PBE predicts that B substituting for Si (site 1 of 2) in HfSnSi2O8 in I-4m2 (1 in 6) (remark: doubtful: it includes the strain energy of another functional's geometry) has a substitution energy of 3.68 eV. MACE-MPA-0 (machine-learned potential) predicts that the (110) surface of CoCuAl2 in P4/mmm (slab thickness = 12.2 Å) has a surface energy of 1.47 J/m2. PBE predicts that a neutral Te vacancy (site 2 of 2) in Cd2SeTe in R3m (32-atom cell) has a mean outward shift of the defect site's first shell of neighbours of -0.123 Å and a largest shift of a host atom of 1.240 Å. PBEsol predicts that Ba substituting for Sr in Sr2ZrSnO6 in I4/m (1 in 6) has a substitution energy of 0.21 eV. PW91 gives a neutral O interstitial in SiO2 in Pna21 (24-atom cell, O-rich) (remark: doubtful: it includes the strain energy of another functional's geometry) a defect formation energy of 1.88 eV. PBE0@PBE gives the (10-10) surface of layered hexagonal aluminum nitride (slab thickness = 8.6 Å) an electron affinity of 2.18 eV. In experiments on AlN (wurtzite, P63mc), the electron affinity is 1.9 eV (298 K). PBE predicts that the neutral As_Ga defect (site 3 of 5) in Ga5P2As3 in Cm (periodic cell with 30 atoms) (remark: doubtful) has a net spin moment of the cell of 0.140 μB and a largest spin moment on one atom of 0.015 μB. PBEsol predicts that In2AlP3 in P-3m1 has a lattice constant a of 3.767 Å and a lattice constant c of 9.205 Å. PW91 gives the (10-10) surface of ZrTi2N3 in P-3m1 (slab thickness = 5.3 Å) a density of states within about 0.2 eV of the Fermi level of 0.521 states/eV per atom. LDA predicts that CsRb3WSeO6 in P3 (remark: doubtful) has a hole mass (harmonic mean over directions) of 1.714 m_e. PET-MAD-S 1.6 (machine-learned potential) predicts that the (001) surface of Ti4VCN4 in Immm (slab thickness = 7.4 Å) has a surface energy of 3.05 J/m2. PBE predicts that low-cristobalite gallium orthophosphate (remark: doubtful: it includes the strain energy of another functional's geometry) has an energy of formation of -2.05 eV/atom. In experiments on GaPO4 (trigonal, P3121), the formation enthalpy is -1413 kJ/mol.